{"compound": "ScBiGeO5", "space_group": "#15", "method": "r²SCAN shifted to the HSE06 gap+SOC", "refractive index at 589 nm (at 21° from a)": 2.19, "refractive index at 589 nm (along b)": 2.24, "refractive index at 589 nm (at 44° from c)": 2.24}
{"compound": "SrCd2Br6·8H2O", "space_group": "#18", "method": "r²SCAN+rVV10 shifted to the HSE06 gap", "refractive index at 589 nm (along a)": 1.81, "refractive index at 589 nm (along b)": 1.81, "refractive index at 589 nm (along c)": 1.80}
{"compound": "Mo2Tl3KO8", "space_group": "#164", "method": "r²SCAN shifted to the HSE06 gap", "refractive index at 589 nm (across c)": 2.07, "refractive index at 589 nm (along c)": 2.10}
{"compound": "Mn2Ti3SnP6O24", "space_group": "#146", "method": "r²SCAN+U shifted to the HSE06 gap", "refractive index at 589 nm (across c)": 1.75, "refractive index at 589 nm (along c)": 1.56}
{"compound": "OsAc2O6", "space_group": "#14", "method": "r²SCAN shifted to the HSE06 gap", "refractive index at 589 nm (at 16° from a)": 2.26, "refractive index at 589 nm (along b)": 2.31, "refractive index at 589 nm (at 48° from c)": 2.62}
{"compound": "NbMgF6", "space_group": "#12", "method": "r²SCAN shifted to the HSE06 gap", "refractive index at 589 nm (at 9° from a)": 1.47, "refractive index at 589 nm (nearly perpendicular to the ab plane)": 1.49, "refractive index at 589 nm (along b)": 1.49}
{"compound": "In4Se3S", "space_group": "#31", "method": "r²SCAN+rVV10 shifted to the HSE06 gap", "refractive index at 589 nm (along a)": 3.47, "refractive index at 589 nm (along b)": 3.39, "refractive index at 589 nm (along c)": 2.89}
{"compound": "HgCuSrF6", "space_group": "#5", "method": "r²SCAN shifted to the HSE06 gap", "refractive index at 589 nm (at 51° from a)": 1.52, "refractive index at 589 nm (along b)": 1.56, "refractive index at 589 nm (at 26° from c)": 1.58}
{"compound": "SrYbCN2Br2", "space_group": "#8", "method": "r²SCAN shifted to the HSE06 gap+SOC", "refractive index at 589 nm (at 23° from c)": 1.91, "refractive index at 589 nm (along b)": 1.93, "refractive index at 589 nm (at 15° from a)": 2.16}
{"compound": "C10H8I2N2Zn", "space_group": "#15", "method": "r²SCAN+rVV10 shifted to the HSE06 gap", "refractive index at 589 nm (at 61° from c)": 1.75, "refractive index at 589 nm (along b)": 1.97, "refractive index at 589 nm (at 22° from a)": 2.10}
{"compound": "PdNd4O7", "space_group": "#2", "method": "r²SCAN shifted to the HSE06 gap", "refractive index at 589 nm (at 28° from b)": 2.07, "refractive index at 589 nm (at 26° from a)": 2.22, "refractive index at 589 nm (along c)": 2.37}
{"compound": "Co3YBa4O12", "space_group": "#8", "method": "r²SCAN+U shifted to the HSE06 gap", "refractive index at 589 nm (along b)": 2.60, "refractive index at 589 nm (at 14° from c)": 2.71, "refractive index at 589 nm (at 34° from a)": 2.84}
{"compound": "Pa2MgS5", "space_group": "#55", "method": "r²SCAN shifted to the HSE06 gap", "refractive index at 589 nm (along a)": 3.47, "refractive index at 589 nm (along b)": 3.51, "refractive index at 589 nm (along c)": 2.92}
{"compound": "Cs3Ge2Br7", "space_group": "#139", "method": "r²SCAN+rVV10 shifted to the HSE06 gap", "refractive index at 589 nm (across c)": 2.89, "refractive index at 589 nm (along c)": 2.30}
{"compound": "VSn2Br6", "space_group": "#14", "method": "r²SCAN+U+rVV10 shifted to the HSE06 gap", "refractive index at 589 nm (along b)": 2.33, "refractive index at 589 nm (perpendicular to the ab plane)": 2.35, "refractive index at 589 nm (along a)": 2.38}
{"compound": "ZnTe", "space_group": "#136", "method": "r²SCAN shifted to the HSE06 gap+SOC", "refractive index at 589 nm (across c)": 2.98, "refractive index at 589 nm (along c)": 2.94, "experimental value": "ZnTe (F-43m): refractive index = 2.7 (n_infinity, electronic long-wavelength limit); ZnTe (cubic, F-43m): refractive index = 2.7 (at 10600 nm)"}
{"compound": "LiPoO2Br", "space_group": "#11", "method": "r²SCAN shifted to the HSE06 gap+SOC", "refractive index at 589 nm (at 39° from c)": 2.17, "refractive index at 589 nm (at 39° from a)": 2.31, "refractive index at 589 nm (along b)": 2.34}
{"compound": "Sm2PmK3Se6", "space_group": "#12", "method": "r²SCAN+rVV10 shifted to the HSE06 gap", "refractive index at 589 nm (perpendicular to the ab plane)": 2.32, "refractive index at 589 nm (along b)": 2.51, "refractive index at 589 nm (along a)": 2.51}
{"compound": "Hf2CaSrO6", "space_group": "#26", "method": "r²SCAN shifted to the HSE06 gap", "refractive index at 589 nm (along a)": 1.98, "refractive index at 589 nm (along b)": 1.99, "refractive index at 589 nm (along c)": 1.98}
{"compound": "PbH4Se", "space_group": "#63", "method": "r²SCAN+rVV10 shifted to the HSE06 gap", "refractive index at 589 nm (along a)": 3.46, "refractive index at 589 nm (along b)": 2.30, "refractive index at 589 nm (along c)": 2.57}
{"compound": "TiRb3Cl6", "space_group": "#2", "method": "r²SCAN+U+rVV10 shifted to the HSE06 gap", "refractive index at 589 nm (at 41° from b)": 1.67, "refractive index at 589 nm (at 51° from c)": 1.68, "refractive index at 589 nm (at 28° from a)": 1.71}
{"compound": "MoGa2InO6", "space_group": "#15", "method": "r²SCAN+U shifted to the HSE06 gap", "refractive index at 589 nm (at 5° from a)": 2.04, "refractive index at 589 nm (along b)": 2.09, "refractive index at 589 nm (nearly perpendicular to the ab plane)": 2.13}
{"compound": "CsRbPb2Bi2", "space_group": "Imm2", "method": "r²SCAN shifted to the HSE06 gap+SOC", "refractive index at 589 nm (along a)": 3.15, "refractive index at 589 nm (along b)": 2.62, "refractive index at 589 nm (along c)": 3.00}
{"compound": "Co2BiRbCl8", "space_group": "#148", "method": "r²SCAN+U+rVV10 shifted to the HSE06 gap", "refractive index at 589 nm (across c)": 1.92, "refractive index at 589 nm (along c)": 1.94}